{"formula": "Zn₂SnO₄ (P₄₁₂₂):Mo_Zn 12.5%, 3.1×10²¹ cm⁻³", "case": "periodically repeated neutral dopants, site with 6 O neighbors, r2SCAN lattice constants of the pristine host, no SOC", "xc": "HSE06 on r²SCAN geometries", "remark": "not checked against measurements; the valence band edge is ill-defined", "calculated mean energy of the majority-spin impurity band in the gap (above the valence band edge) [eV]": 1.93, "calculated bottom of the majority-spin impurity band in the gap (above the valence band edge) [eV]": 1.53, "calculated top of the majority-spin impurity band in the gap (above the valence band edge) [eV]": 2.13, "filling of the majority-spin impurity band in the gap [%]": 100, "share on Mo of the majority-spin impurity band in the gap [%]": 78, "share on Mo's neighbors of the majority-spin impurity band in the gap [%]": 14}
{"formula": "R3m γ-InSe with 3.12% Sn_In (Sn concentration 5.3×10²⁰ cm⁻³)", "case": "bulk layered crystal, periodic array of neutral dopants, site beside 3 Se and 1 In (in its layer's upper half, along z), at the undoped r2SCAN+rVV10 lattice, site symmetry m, no spin-orbit coupling", "xc": "r²SCAN on r²SCAN+rVV10 geometries", "remark": "not checked against measurements; another form is close in energy, and other methods may prefer it; its carriers are neither clearly free nor bound", "calculated mean energy of the majority-spin impurity band in the gap (above the valence band edge) [eV]": 0.76, "calculated bottom of the majority-spin impurity band in the gap (above the valence band edge) [eV]": 0.53, "calculated top of the majority-spin impurity band in the gap (above the valence band edge) [eV]": 0.81, "filling of the majority-spin impurity band in the gap [%]": 100, "share on Sn of the majority-spin impurity band in the gap [%]": 20, "share on Sn's neighbors of the majority-spin impurity band in the gap [%]": 48}
{"formula": "2H-MoTe2 (P63/mmc) with F on 2.08% of the Te sites (5.4×10²⁰ cm⁻³)", "case": "bulk layered crystal, periodic array of neutral dopants, at the undoped r2SCAN+rVV10 lattice, site symmetry m, no spin-orbit coupling", "xc": "r²SCAN on r²SCAN+rVV10 geometries", "remark": "not checked against measurements; another form is close in energy, and other methods may prefer it", "calculated mean energy of the majority-spin impurity band in the gap (above the valence band edge) [eV]": 0.22, "calculated bottom of the majority-spin impurity band in the gap (above the valence band edge) [eV]": 0.20, "calculated top of the majority-spin impurity band in the gap (above the valence band edge) [eV]": 0.25, "filling of the majority-spin impurity band in the gap [%]": 100, "share on F of the majority-spin impurity band in the gap [%]": 4, "share on F's neighbors of the majority-spin impurity band in the gap [%]": 52}
{"formula": "2H-MoTe₂ (space group P63/mmc) with Re replacing 3.12% of the Mo atoms (4.1×10²⁰ cm⁻³)", "case": "no SOC, bulk layered, periodic neutral dopants at the undoped r2SCAN+rVV10 lattice constants, mm2 site", "xc": "TASK on r²SCAN+rVV10 geometries", "remark": "not checked against measurements; another form is close in energy, and other methods may prefer it", "calculated mean energy of the majority-spin impurity band in the gap (above the valence band edge) [eV]": 0.59, "calculated bottom of the majority-spin impurity band in the gap (above the valence band edge) [eV]": 0.54, "calculated top of the majority-spin impurity band in the gap (above the valence band edge) [eV]": 0.65, "filling of the majority-spin impurity band in the gap [%]": 100, "share on Re of the majority-spin impurity band in the gap [%]": 26, "share on Re's neighbors of the majority-spin impurity band in the gap [%]": 10}
{"formula": "molybdenum-doped Zn₂SnO₄ (P₄₁₂₂) with Mo substituting on 3.12% of Zn sites (7.7×10²⁰ cm⁻³)", "case": "periodically repeated neutral dopants, site with 6 O neighbors, r2SCAN lattice constants of the pristine host, no SOC", "xc": "LAK on r²SCAN geometries", "remark": "not checked against measurements", "calculated mean energy of the majority-spin impurity band in the gap (above the valence band edge) [eV]": 1.61, "calculated bottom of the majority-spin impurity band in the gap (above the valence band edge) [eV]": 1.43, "calculated top of the majority-spin impurity band in the gap (above the valence band edge) [eV]": 1.75, "filling of the majority-spin impurity band in the gap [%]": 100, "share on Mo of the majority-spin impurity band in the gap [%]": 78, "share on Mo's neighbors of the majority-spin impurity band in the gap [%]": 13}
{"formula": "P-3m1 HfS₂ doped with 1.7×10^21 cm^-3 Ta on Hf sites (11.1% substitution)", "case": "layered bulk, neutral dopants in a periodic supercell, undoped r2SCAN+rVV10 lattice parameters, without SOC", "xc": "HSE06 on r²SCAN+rVV10 geometries", "remark": "not checked against measurements; its carriers are neither clearly free nor bound", "calculated mean energy of the majority-spin impurity band in the gap (above the valence band edge) [eV]": 1.46, "calculated bottom of the majority-spin impurity band in the gap (above the valence band edge) [eV]": 1.40, "calculated top of the majority-spin impurity band in the gap (above the valence band edge) [eV]": 1.61, "filling of the majority-spin impurity band in the gap [%]": 78, "share on Ta of the majority-spin impurity band in the gap [%]": 43, "share on Ta's neighbors of the majority-spin impurity band in the gap [%]": 15}
{"formula": "molybdenum-doped cubic SrTiO₃ (space group Pm-3m), 3.7% Ti-site substitution, 6.2×10²⁰ cm⁻³", "case": "periodic array of neutral dopants, at the undoped r2SCAN lattice, site symmetry 4/mmm, no spin-orbit coupling", "xc": "LAK on r²SCAN geometries", "remark": "not checked against measurements; another form is close in energy, and other methods may prefer it", "calculated mean energy of the majority-spin impurity band in the gap (above the valence band edge) [eV]": 2.01, "calculated bottom of the majority-spin impurity band in the gap (above the valence band edge) [eV]": 1.87, "calculated top of the majority-spin impurity band in the gap (above the valence band edge) [eV]": 2.10, "filling of the majority-spin impurity band in the gap [%]": 100, "share on Mo of the majority-spin impurity band in the gap [%]": 58, "share on Mo's neighbors of the majority-spin impurity band in the gap [%]": 15}
{"formula": "ZnO (P63mc) with Tl on 2.78% of the Zn sites (1.2×10²¹ cm⁻³)", "case": "periodic array of neutral dopants, at the undoped r2SCAN lattice, no spin-orbit coupling", "xc": "HSE06 on r²SCAN geometries", "remark": "not checked against measurements; its carriers are neither clearly free nor bound", "calculated mean energy of the majority-spin impurity band in the gap (above the valence band edge) [eV]": 2.12, "calculated bottom of the majority-spin impurity band in the gap (above the valence band edge) [eV]": 1.62, "calculated top of the majority-spin impurity band in the gap (above the valence band edge) [eV]": 2.22, "filling of the majority-spin impurity band in the gap [%]": 100, "share on Tl of the majority-spin impurity band in the gap [%]": 34, "share on Tl's neighbors of the majority-spin impurity band in the gap [%]": 42}
{"formula": "AlAs (F-43m) with C on 6.25% of the Al sites (1.4×10²¹ cm⁻³)", "case": "periodic array of neutral dopants, at the undoped r2SCAN lattice, no spin-orbit coupling", "xc": "r2SCAN meta-GGA", "remark": "not checked against measurements", "calculated mean energy of the majority-spin impurity band in the gap (above the valence band edge) [eV]": 1.18, "calculated bottom of the majority-spin impurity band in the gap (above the valence band edge) [eV]": 0.85, "calculated top of the majority-spin impurity band in the gap (above the valence band edge) [eV]": 1.30, "filling of the majority-spin impurity band in the gap [%]": 85, "share on C of the majority-spin impurity band in the gap [%]": 23, "share on C's neighbors of the majority-spin impurity band in the gap [%]": 42}
{"formula": "2H-MoTe₂ (space group P63/mmc) with Br replacing 2.08% of the Te atoms (5.4×10²⁰ cm⁻³)", "case": "bulk vdW solid, neutral dopant array, undoped-host lattice parameters from r2SCAN+rVV10, site point group m, SOC off", "xc": "r²SCAN on r²SCAN+rVV10 geometries", "remark": "not checked against measurements; another form is close in energy, and other methods may prefer it", "calculated mean energy of the majority-spin impurity band in the gap (above the valence band edge) [eV]": 0.62, "calculated bottom of the majority-spin impurity band in the gap (above the valence band edge) [eV]": 0.50, "calculated top of the majority-spin impurity band in the gap (above the valence band edge) [eV]": 0.68, "filling of the majority-spin impurity band in the gap [%]": 99, "share on Br of the majority-spin impurity band in the gap [%]": 3, "share on Br's neighbors of the majority-spin impurity band in the gap [%]": 58}